Task: estimate the CCSD(T)//PBE0-D3(BJ) result for the gas-phase reaction WH6 + H2O → WH5(OH) + H2 (remark: not checked against measurements; the reactants first form a complex; the barrier from the reactants' complex may be much higher).
Answer: one-step enthalpic barrier at 298 K, measured from the isolated reactants -24.9 kJ mol⁻¹

Task: estimate the r2SCAN+rVV10 result for Hf₀.₅Zr₀.₅O₂:(Nb,N) in the polar Pca2₁ phase, 12.5% cation-site Nb and 6.25% anion-site N (stress-free, single Hf₁₄Zr₁₄Nb₄O₆₀N₄ special quasirandom structure, collective polarization reversal through the nonpolar tetragonal intermediate) (remark: the tetragonal structure is distorted).
Answer: cell volume per cation at the saddle point 33.53 Å^3 and computed band gap E_g (at the transition state) 2.98 eV

Task: estimate the transition-state theory on HSE06-D3(BJ)//r2SCAN+rVV10 with a CCSD(T) cluster correction result for the reaction Si-H* + InMe3 → Si-InMe2* + CH4 (ligand exchange on a hydrogen-ended surface) on H-terminated Si(111) (one H per surface Si atom) (cell area 1.15 nm²) (remark: not checked against measurements).
Answer: log10 of the rate constant (s⁻¹) for reaction from the adsorbed state at 300 °C -0.4 and log10 of the rate constant (s⁻¹) for reaction from the adsorbed state at 400 °C 1.3

Q: What does r2SCAN+rVV10 give for polar orthorhombic (Pca21) ZrO₂ with Dy on 12.5% of the cation sites and compensating vacancies on 3.12% of the O sites (no applied stress, one SQS realization with cell contents Zr₂₈Dy₄O₆₂) (remark: a more distorted form of the stress-free polar phase is lower)?
A: The mean static k value at fixed strain is 25.9, the static relative permittivity ε_r along the long axis a at constant strain is 20.7, the static relative permittivity ε_r along the b axis at constant strain is 25.5 and the static relative permittivity ε_r along the polar c-axis at constant strain is 31.5.

Q: What does r²SCAN give for an O atom (bonded to 1 In and 3 Zn at 1.94 to 2.19 Å) in In-Zn-O in the amorphous phase (In:Zn at. ratio 1:3) (pristine structure from quench run 3) (remark: such values missed their lab check; a learned potential made the glass; the sign means little, as η is near 1)?
A: The oxygen-17 quadrupolar coupling C_Q is -1.07 MHz and the EFG tensor asymmetry is 0.98.

Q: What does GGA-PBEsol give for Be-doped rock-salt MgO (1 Be replacing Mg in 16 formula units) (strained (001) film, lattice-matched in plane to TiN, space group No. 8, Cm) (remark: not checked against measurements)?
A: The strain energy with respect to the stress-free structure is 0.1 meV per formula unit, the mean in-plane stress σ_∥ (tension positive) is 0.5 GPa and the imposed biaxial strain (positive values are tensile) is 0.17 %.

Q: What does RPBE//rev-vdW-DF2 give for the reaction SiHBr3* → SiHBr2* + Br* on Si-terminated TaSi2(10-12) (remark: not checked against measurements)?
A: The ΔE_rxn (species adsorbed separately) is -0.76 eV.

Task: estimate the rev-vdW-DF2 on r2SCAN+rVV10 geometries result for the reaction Hf-O + H2O → Hf-OH + H-O of one molecule with one Hf-O bond in amorphous HfO2 (at one 2.2 Å bond picked as typical, with the attacked Hf bonded to 6 O, and the leaving O to 4 Hf at angles of 99°, 102° and 105° to the bond) (remark: barely checked against measurements; a learned potential made the glass; other bonds change too; probably about 0.2 eV too low, to judge by coupled cluster on molecules; the search is unsure in glasses with a metal; includes the molecule's move from another atom, where it may react more easily; the attacked bond doesn't fully break; a higher saddle may lie on the way).
Answer: activation energy relative to the molecule's lowest-energy state next to the bond 2.85 eV

Q: What does rev-vdW-DF2 give for the band of the O-H stretch of OH bonded to two Al (the 3rd highest in wavenumber of 3 such; one mode per cell) on amorphous Al₂O₃ with 7.2 OH/nm² (1.1 nm² surface cell) (remark: such values missed their lab check in r2SCAN+rVV10; one small patch, and a learned potential made the glass)?
A: The harmonic vibrational frequency is 3396 cm-1.

Task: estimate the r2SCAN+rVV10 result for single Ir atom on freestanding 1H-MoS₂ monolayer with one S vacancy in the top S layer (adsorption site on approach from below) (remark: this method missed its lab check).
Answer: Δz from the sheet mid-plane (positive upward) -2.64 Å

Q: What does binary-encounter-Bethe (BEB) theory on Hartree-Fock orbitals with an ωB97M-V threshold give for gaseous Ru(CO)(CNMe) (name: carbonyl(methyl isocyanide)ruthenium) (remark: not checked against measurements; Hartree-Fock's electronic state may differ from DFT's; a ground state's spin is unsure)?
A: The electron-impact ionization rate constant (Maxwellian EEDF, T_e = 2 eV) is 1.4e-15 m³/s, the electron-impact ionization rate constant (Maxwellian EEDF, T_e = 3 eV) is 6.8e-15 m³/s, the electron-impact ionization rate constant (Maxwellian EEDF, T_e = 5 eV) is 3.1e-14 m³/s and the electron-impact ionization rate constant (Maxwellian EEDF, T_e = 10 eV) is 1.3e-13 m³/s.

Task: estimate the ωB97M-V//r2SCAN+rVV10 result for the reaction O-Hf(NMe2)3* + H2O → O-Hf(NMe2)2(OH)* + HNMe2 (co-reactant's ligand exchange; following O-H* + Hf(NMe2)4 → O-Hf(NMe2)3* + HNMe2; the grafted Hf is bonded to two O of the surface) on hydroxylated monoclinic ZrO₂(1̄11) with 4.5×10¹⁴ cm⁻² bridging OH groups (1.33 nm² supercell) (remark: not checked against measurements).
Answer: pre-reaction adsorption energy, negative when bound -1.26 eV, reaction energy after desorption of the gaseous product, relative to the separated reactants -0.70 eV, energy of the separated products relative to the separated reactants, at the best site found -0.80 eV, energy change from separated reactants to products still adsorbed on the surface -1.01 eV and desorption energy of the gaseous product 0.30 eV

Task: estimate the HSE06 ΔSCF on r2SCAN+rVV10 geometries result for a Hf atom (in Cl3Hf; bonded to 3 Cl, and to 3 O of the surface) of the adsorbed product of the step HfCl4 → HfCl3* + Cl* on clean rutile SnO₂(110) (adsorbate coverage of 0.78 per nm²) (remark: its lab check passed, but had no case like this; its calibration, in a metal, may not carry over; the product may have lower forms; less sure for a transition metal in a compound).
Answer: E_B(Hf 4f7/2) (adsorbate-free surface E_vac = 0, calibrated to one experimental line) 23.63 eV

Q: What does PBEsol on rescaled r2SCAN geometries give for the Sᵢ defect in tungsten (space group Im3̄m) (energetically preferred site, S with 6 neighboring W, referenced to S₂ gas) (remark: not checked against measurements)?
A: The dissolution energy neglecting zero-point vibrations is 4.86 eV and the dissolution energy with r2SCAN zero-point correction is 4.92 eV.

Task: estimate the rev-vdW-DF2 result for scission of chemisorbed C₂H₅ into adsorbed CH₃CH and adsorbed H on CsCl-type RuSi(110) with Ru/Si termination (remark: this method missed its lab check).
Answer: activation energy from the adsorbed reactant 0.67 eV

Q: What does r2SCAN ΔSCF give for a Ga atom (neighbours O at 1.78, 1.86 and 1.90 Å; H at 1.60 Å; nearest metal Zn at 3.02 Å; 1.6 Å from the defect) at an O vacancy holding one H (charge +1; as H on metal; the missing O was bonded to 2 In and 2 Ga; nearest metals Ga at 1.9 Å, In at 2.2 Å, Ga at 2.6 Å, In at 2.8 Å and In at 3.5 Å) in amorphous InGaZnO4 (cooled at 270 K/ps) (remark: not checked against measurements; a learned potential made the glass; without the cell's charged background, about 0.2 eV higher per unit of positive charge)?
A: The ΔE_B(Ga 2p) with respect to the pristine-film Ga average is -0.42 eV.

Task: estimate the r²SCAN result for the hcp Ru(0001)/7 C atoms per nm²/hcp Ru(0001) junction (written bottom/top, parallel close-packed rows) (remark: an idealized interface).
Answer: mean Bader charge of the interlayer's C atoms -0.87 e and minimum C-Ru distance 2.00 Å

Q: What does RPBE//r2SCAN+rVV10 give for the reaction Zr(acac)* + F* + Hacac(g) → Zr(acac)2* + HF(g) at a top Zr atom (originally bonded to 6 F) on ZrF₄ (β polymorph), (1̄11) surface (1.80 nm² supercell) (remark: not checked against measurements)?
A: The ligand uptake energy (negative = exothermic) is 0.80 eV.

Task: estimate the HSE06 ΔSCF on r2SCAN geometries result for the (Fᵢ–Ge(In)) defect complex in bixbyite indium(III) oxide (space group Ia3̄) (charge 0, on the In site with 6 O at 2.18 Å, atom: Ge with 6 O at 1.84 to 1.98 Å, part of the defect) (remark: such values missed their lab check).
Answer: Ge 2p XPS chemical shift vs. Ge on the In site (q = +1) -0.46 eV

Task: estimate the r2SCAN on r2SCAN+rVV10 geometries result for a Cl atom (bonded to Si of the surface) of reacted BCl3 (split into BCl2 (on O) and Cl (on Si)) on dried non-crystalline SiO₂ with strained, surface-exposed Si and free OH at an areal density of 1.4 nm⁻² (adsorbate coverage of 0.69 per nm²) (remark: one small patch, and a learned potential made the glass; the surface is metastable, as it has a lower form; other products may be lower).
Answer: ground-state Bader charge of Cl -0.75 e, final-state Bader charge of Cl, including the core-hole charge 0.05 e and increase in the adsorbate's Bader electron population with the core hole (an overestimate of the charge transfer) 0.19

Q: What does rev-vdW-DF2 give for Al(N(CH₃)₂)2(acetylacetonate) adsorbed on Al₃Sc(111) with mixed Al–Sc termination (acac: acetylacetonate) (remark: this method missed its lab check on binding energies)?
A: The adsorption free energy in the harmonic approximation at 200 °C and 10 Pa is -0.43 eV, the adsorption free energy in the harmonic approximation at 300 °C and 10 Pa is -0.09 eV and the adsorption free energy in the harmonic approximation at 400 °C and 10 Pa is 0.25 eV.

Task: estimate the LAK on r2SCAN geometries result for an O atom (bonded to 2 In and 1 Ga; 2.75 Å from the defect) at interstitial H (charge -1; as a hydroxyl; nearest metals In at 2.5 Å, Zn at 2.7 Å, In at 2.7 Å, In at 2.8 Å and Zn at 3.1 Å) in amorphous In-Ga-Zn-O (In:Ga:Zn = 3:1:1) (remark: such values missed their lab check; a learned potential made the glass; it may ionize in a larger cell; metals trap two of the electrons, and in HSE06 such forms are almost never as stable as charge +1).
Answer: oxygen-17 quadrupolar coupling C_Q 2.92 MHz

Q: What does PBEsol on HSE06 geometries give for a vacancy of Si in Si2N2O (space group Cmc21) (charge -1, spin 1/2, about C1 symmetry, nucleus: Si with 1 O at 1.63 Å and 3 N at 1.71 to 1.74 Å, 1.71 Å from the atom with the most spin, the lower in isotropic coupling's size of 2 such) (remark: this charge is never the stable one)?
A: The net unpaired spin inside the atomic Voronoi polyhedron is 0.008 electrons.

Q: What does DFT-LDA give for GaN (wurtzite), B content 25% of cation sites (no applied stress, one SQS realization with cell contents Ga₃₆B₁₂N₄₈) (remark: the same calculation in r2SCAN+rVV10 missed its lab check)?
A: The basal-plane high-frequency permittivity ε_∞,11, 3 ∥ c is 5.55 and the ion-clamped dielectric constant parallel to c is 5.82.

Q: What does r2SCAN+rVV10 give for a wurtzite AlN(0001) film sandwiched between two Ir(001) electrodes under short-circuit boundary conditions (8 cation layers, mismatch taken up by straining the fcc Ir, abrupt interfaces, no domain walls, layers counted from the electrode the polarization points away from) (remark: not checked against measurements)?
A: The average cation Bader charge in cation layer 7 is 2.39 e and the average cation Bader charge in cation layer 8 is 2.32 e.

Task: estimate the GGA-PBEsol result for an isolated Sn adatom on the clean (001) surface of tetragonal β-Mo₂N-type W₂N (prior to any reaction with the substrate) (remark: the same calculation in r2SCAN+rVV10 missed its lab check; the program warned about an electronic state; the surface is metastable, as it has a lower form).
Answer: E_b = E_slab + E_atom − E_slab+atom 4.97 eV

Task: estimate the HSE06 on r2SCAN geometries result for an O atom (bonded to 4 In; 3.91 Å from the defect) at interstitial H (charge +1; as a hydroxyl; nearest metals Zn at 2.5 Å, Zn at 2.7 Å, Zn at 2.8 Å, In at 2.9 Å and Ga at 3.6 Å) in amorphous In-Ga-Zn-O (In:Ga:Zn = 4:2:3) (remark: such values missed their lab check; a learned potential made the glass).
Answer: oxygen-17 quadrupolar coupling C_Q 1.56 MHz

Task: estimate the LAK on r2SCAN geometries result for a Ga atom (bonded to 4 O; 2.86 Å from the defect) at interstitial H (charge +1; as a hydroxyl; nearest metals Zn at 2.3 Å, Zn at 2.5 Å, In at 2.7 Å, Ga at 2.9 Å and Ga at 3.0 Å) in amorphous In-Ga-Zn-O (In:Ga:Zn = 2:2:1) (remark: such values missed their lab check; a learned potential made the glass; includes a lasting rearrangement of the glass).
Answer: ⁷¹Ga quadrupole coupling C_Q (eQV_zz/h) 21.5 MHz

Q: What does r²SCAN give for N on O's site in amorphous In-Ga-Zn oxide (In:Ga:Zn = 3:1:2) (charge -1, as a nitride ion, with N bonded to In at 2.07 Å, In at 2.07 Å, In at 2.10 Å) (remark: a learned potential made the glass; in a larger cell the conduction band may take its electrons)?
A: The highest defect-mode frequency in the harmonic, fixed-host approximation is 663 cm-1 and the Bader charge on that N atom is -1.42 e.

Task: estimate the PBE0-D3(BJ)/SMD//B3LYP-D4 result for the aqueous cleavage of the Si-O bond of Si(OCH3)2(CH=CH2)-OCH3 by OH⁻ (3 further explicit waters, etchant at 1 mol/L, associative path) (remark: this method missed its lab check).
Answer: largest free energy barrier at 25 °C measured from the reactants or any preceding minimum 75.6 kJ mol⁻¹ and log10 of the pseudo-first-order Eyring rate constant per bond in s⁻¹ at 25 °C and 1 mol/L etchant -0.5

Task: estimate the RPBE//rev-vdW-DF2 result for *Al(N(CH₃)₂)2(Me-amd) → *Al(N(CH₃)₂)2 + *Me-amd over NiAl(110) (Al/Ni-terminated) (Me-amd: N,N'-dimethylacetamidinate) (remark: the saddle is mainly another motion than the bond's breaking).
Answer: activation energy from the adsorbed reactant 0.53 eV and E_a,app (from the gas-phase reactant) 0.55 eV

Q: What does binary-encounter-Bethe (BEB) theory on Hartree-Fock orbitals with an ωB97M-V threshold give for gaseous Si(OMe)3(OCH2CF3) (name: trimethoxy(2,2,2-trifluoroethoxy)silane) (remark: not checked against measurements)?
A: The electron-impact ionization rate constant (Maxwellian EEDF, T_e = 2 eV) is 1.8e-16 m³/s, the electron-impact ionization rate constant (Maxwellian EEDF, T_e = 3 eV) is 1.9e-15 m³/s, the electron-impact ionization rate constant (Maxwellian EEDF, T_e = 5 eV) is 1.6e-14 m³/s and the electron-impact ionization rate constant (Maxwellian EEDF, T_e = 10 eV) is 1.1e-13 m³/s.